Compound	Symmetry	Theory	Result
RhPt2Ge3	R-3c	DFT-r2SCAN	resistivity times mean free path along worst axis 14.0 ×10⁻¹⁶ Ω m²
LaSb5O12	R-3m	r2SCAN shifted to the HSE06 gap	onset of direct absorption at 1 per μm 4.95 eV; computed onset above band gap 0.25 eV; onset of direct absorption at 10 per μm 4.96 eV; direct absorption at 589 nm 0.00 per μm; efficiency of an ideal solar cell 0.5 μm thick by direct absorption 0.0 %